Computed values

## Ne63Tl [Fm-3m]
r2SCAN results
remark: the magnetic order is undecided
magnetic moment: 0.02 μB per atom

## Zr2CoNi6 [C2/m]
r2SCAN results
remark: the magnetic order is undecided
magnetic moment: 0.26 μB per atom